{"compound": "rhombohedral Ca2NF (calcium nitride fluoride)", "space_group": "#166", "method": "r²SCAN", "bulk modulus [GPa]": 75}